DFT results

We ran SevenNet-0 (machine-learned potential) on NaAgPtBr6 [P312] and found that its elastic stiffness c44 is 4.66 GPa, its Poisson's ratio νH in the Hill approximation is 0.354, its polycrystalline P-wave velocity is 2.231 km/s, its isotropic aggregate VS is 1.060 km/s and its Debye characteristic temperature from elastic data is 113.8 K.
When BaMgSe2O6 [R-3] is calculated with SevenNet-0+D3(BJ) (machine-learned potential), the bulk modulus is 58 GPa.
When TiFe2Al [Fm-3m] is calculated with rSCAN, the N(E) within ~0.2 eV of EF is 0.766 states/eV per atom, the ⟨vF⟩ is 2.144 10⁵ m/s, the near-EF spin polarization is -92.26 % and the largest local spin magnetic moment μ_spin is 0.787 μB.
When Sr3HfTi2Pt6 [Cmmm] is calculated with AM05, the N(E) within ~0.4 eV of EF is 0.635 states/eV per atom.
When Sr2AgSb [R-3m] is calculated with rMS-RPBEl, the volume per atom is 32 Å³/atom.
We ran PBE0 on BeZn4Se2Te3 [Cm] (remark: without LO-TO splitting) and found that its ω_max(Γ) is 480 cm⁻¹.
When LaSc3N4 [P-6m2] is calculated with PBEsol, the calculated electronic band gap is 0.0 eV.
When MgGaP [P4/nmm] is calculated with HSE06, the volume per atom is 20 Å³/atom.
When Ba3In2As4 [C2/c] is calculated with LDA (remark: doubtful: it includes the strain energy of another functional's geometry), the formation energy is -0.8 eV/atom.
When Ca2STe [P4/mmm] is calculated with HSE06, the minimum optical phonon frequency ω_min at the Γ point (imaginary modes negative) is 65.16 cm⁻¹.
We ran r2SCAN50 on PbGe8Si3 [P3m1] (at p = 1 GPa) and found that its calculated electronic band gap is 1.7 eV.
We ran r2SCAN on Ge3Sn3C2 [Cm] and found that its volume per atom is 20 Å³/atom.
When In4AlSb5 [I-4] is calculated with HSE06, the volume per atom is 34 Å³/atom.
We ran HSE06+BSE on CaSnO3 [R-3] and found that its index of refraction n at a wavelength of 589 nm accounting for electron-hole attraction is 1.974.
When Sn4S5Se3 [P3m1] is calculated with r2SCAN+D3(BJ), the volume per atom is 24 Å³/atom.
When KSbTe2 [P4mm] is calculated with r2SCAN, the calculated direct gap Eg,dir is 0.379 eV.